Calculated properties

a-Al2O3/a-SiO2 stack, Al atom (bonded to 4 O at 1.71 to 1.81 Å; 3.6 Å from the defect's centre; 0.3 Å into the amorphous Al2O3 from the interface) at interstitial H (charge -1; 1.5 Å into the amorphous Al2O3 from the interface) in a stack by HSE06 (remark: one small model of the interface) => ground-state intrinsic atomic orbital charge q_IAO of Al 1.39 e